Computed values

At the HSE06 level, Br substituting for Te (next to 2 Cu and 2 Zr) in Cu2ZrTe3 (space group C2/m) (1 in 12) shows a density of states within about 0.4 eV of the Fermi level of 0.178 states/eV per atom.
According to MACE-MPA-0 (machine-learned potential), ScAsTe (space group Pnma) has a formation energy of -0.96 eV per atom.
According to PBEsol, Al-site Ni in MoSi2-type Au₂Al (space group I4/mmm, No. 139) (1 in 9) has a substitution energy of 1.23 eV.
According to SevenNet-0 (machine-learned potential), the TaMo₂(110) surface (space group P4/mmm, No. 123) (9.0 Å film) has a surface energy of 2.27 J/m².
At the rVV10 level, a sheet of HfTiSSe3 (space group Pm) (2 layers) shows a density of states within about 0.2 eV of the Fermi level of 0.151 states/eV per atom.
According to HSE06, Zn-site Al (site 1 of 2) in Cd₂Hg₃Zn₃S₈ (space group P4̄, No. 81) (1 in 6) (remark: doubtful: it includes the strain energy of another functional's geometry) has a substitution energy of 0.10 eV.
At the LDA level, P substituting for Te (next to 3 Mn and 1 Pd) in MnPdTe2 (space group R3m) (1 in 14) shows a density of states within about 0.4 eV of the Fermi level of 0.528 states/eV per atom, a spin polarisation near the Fermi level of 19.56 %, a net spin moment of the cell of 23.98 μB and a largest spin moment on one atom of 3.844 μB.
According to MS-PBEl, Sc5Si2Bi (space group Fmmm) has a density of states within about 0.4 eV of the Fermi level of 1.063 states/eV per atom.